r²SCAN+rVV10 gives P63/mmc Mg(10-10) on Pmc21 InGaN2(100) [wurtzite (11-20)] (remark: this method failed a lab check: work of separation) a separation work of 2.10 J/m^2.
r²SCAN+rVV10 predicts that Au(111) grown on Ag2SeO4(001) has a minimum distance across the interface d_min of 2.37 Å and an interface dipole of -0.871 eV.
r²SCAN+rVV10 with HSE06 band edges gives SrCl2(111)/BaAgSb(0001) a valence-band offset (SrCl2 minus BaAgSb) of -5.58 eV and a conduction-band offset (SrCl2 minus BaAgSb) of 0.708 eV.
r²SCAN+rVV10 with HSE06 band edges gives Ag2GeS3(010)/MoSe2(0001) a valence-band offset (Ag2GeS3 minus MoSe2) of -0.698 eV and a conduction-band offset (Ag2GeS3 minus MoSe2) of -0.479 eV.